Calculated properties

Crystal & Space group & Method & Result \\
\hline
Ga5Al2 & P4/mbm & r2SCAN & imaginary part of the interband dielectric function at 3 eV 7.3; imaginary part of the interband dielectric function at 5 eV 1.4 \\
La2ScPd2 & P4/mbm & r2SCAN & bulk resistivity times mean free path along the axis where the product is largest 22.7 ×10⁻¹⁶ Ω m² \\